First-principles data

RuCo3Si8 in C2/m (at 6 GPa) was studied in DFT-PBEsol, where its first-shell Co bond distance (max.) equals 2.310 Å and its volume strain εV equals -2.889 %.
MnCoNi2 in Pmmm (-1% uniaxial strain along [100]) was studied in DFT-PBEsol, where its first-shell Co bond distance (max.) equals 2.468 Å and its strain averaged over the two transverse directions equals 0.237 %.
FeCoPtNi in Pmmm (-2% uniaxial strain along [010]) was studied in DFT-PBEsol, where its first-shell Co bond distance (max.) equals 2.591 Å and its strain averaged over the two transverse directions equals 0.788 %.
Within DFT-PBEsol, CoNiCu in C2 (-3% biaxial strain in the (010) plane) is found to have a first-shell Co bond distance (max.) of 2.580 Å and a relative change in the (010) interplanar spacing of 2.846 %.
PtCo3Si4 in Amm2 (+1% biaxial strain in the (010) plane) was studied in DFT-PBEsol, where its first-shell Co bond distance (max.) equals 2.865 Å and its relative change in the (010) interplanar spacing equals -1.333 %.
Co2PtNi in C2/m (+1.2% biaxial strain in the (001) plane) was studied in DFT-PBEsol, where its first-shell Co bond distance (max.) equals 2.624 Å and its relative change in the (001) interplanar spacing equals -1.192 %.
Within DFT-PBEsol, cobalt monoboride in Pnma (-1.5% biaxial strain in the (001) plane) is found to have a first-shell Co bond distance (max.) of 2.104 Å and a relative change in the (001) interplanar spacing of 1.312 %.
Within DFT-PBEsol, Fe2Co in Fmmm (+1.5% biaxial strain in the (010) plane) is found to have a first-shell Co bond distance (max.) of 2.449 Å and a relative change in the (010) interplanar spacing of -1.115 %.
Cs2CoSe2 in Ibam was studied in DFT-PBEsol (remark: not the ground state), where its first-shell Co bond distance (max.) equals 2.399 Å.
Within DFT-PBE, MnFeCo2Ni4 in Pmm2 is found to have a first-shell Co bond distance (max.) of 2.538 Å.
Within DFT-PBE, Fe7Co in Cmmm is found to have a first-shell Co bond distance (max.) of 2.464 Å.
Within DFT-PBE, Fe4Co3Pt in Cmmm (+2% uniaxial strain along [010]) is found to have a first-shell Co bond distance (max.) of 2.496 Å and a strain averaged over the two transverse directions of -0.935 %.